Calculated properties

theta-Al2O3 (space group C2/m), vacancy of O next to interstitial H, charge -1, at a 3-fold site of O, Cs symmetry, local vibrational mode: the 3rd highest of 3, a bend or wag of H across its bonds to Al and Al | r2SCAN | harmonic wavenumber: 1183 cm^-1
ligand redistribution TiI4(g) + Al(CH3)3(g) → Ti(CH3)I3(g) + Al(CH3)2I(g) | ωB97X-D3(BJ) | Ti-C distance (new bond, first product): 2.01 angstrom | Mayer bond order (MBO) of the newly formed Ti–C bond in the first product: 1.23 | partial atomic charge (Hirshfeld) on Ti in product 1: 0.27 e | interatomic distance R(Al-I) of the newly created bond in the second product: 2.47 angstrom | Mayer bond order of the new Al-I bond in the second product: 1.13 | Al Hirshfeld charge (product 2): 0.53 e